First-principles data

DFT-PBEsol predicts that Al on the B site (next to 3 N) in AsB5N4 (space group Imm2, No. 44) (1/25 substitution) has a cell parameter a of 2.740 Å, a b-axis lattice constant of 13.93 Å, a cell parameter along the c axis of 3.855 Å, an average distance from the dopant site to its 3 nearest neighbors of 1.817 Å and a ΔV/V (per-atom volumes) of 2.753 %.
DFT-PBEsol gives CoRhTa2 (space group Pmmm, No. 47) a cell parameter a of 2.812 Å, a b-axis lattice constant of 3.690 Å, a cell parameter along the c axis of 5.612 Å, a volumetric mass density of 14.93 g cm⁻³, a nearest-neighbor distance averaged over all atoms of 2.700 Å and an average nearest-neighbor distance around Ta (CN = 12) of 2.744 Å.
DFT-r2SCAN predicts that In substituting for Al in YPt4Ga2Al (space group R-3m) (1 in 4) has a cell parameter a of 4.280 Å, a cell parameter along the c axis of 25.96 Å, an average distance from the dopant site to its 8 nearest neighbors of 2.682 Å and a ΔV/V (per-atom volumes) of 1.647 %.
DFT-r2SCAN predicts that CaRuCuSi2 (space group I-4m2) has a cell parameter a of 4.017 Å, a cell parameter along the c axis of 10.11 Å, a volumetric mass density of 5.309 g cm⁻³, a nearest-neighbor distance averaged over all atoms of 2.525 Å and a shortest interatomic distance d_min of 2.380 Å.